Computed values

Within DFT (r2SCAN), an O atom (bonded to 1 In, 1 Ga and 1 Zn; 3.70 Å from the defect) at interstitial H (charge +1; as a hydroxyl; nearest metals Ga at 2.2 Å, Zn at 2.3 Å, Zn at 2.4 Å, In at 3.1 Å and Ga at 3.1 Å) in amorphous InGaZnO4 with a low mass density of 4.75 g cm⁻³ (remark: not checked against measurements; a learned potential made the glass; includes a lasting rearrangement of the glass; without the cell's charged background, about 0.2 eV higher per unit of positive charge; with the core hole its sign may differ) is found to have an O 1s binding energy shift without final-state effects, relative to the O average in the defect-free film of 0.18 eV and an O 1s BE shift (initial state only, same atom, defective minus pristine) of -0.02 eV.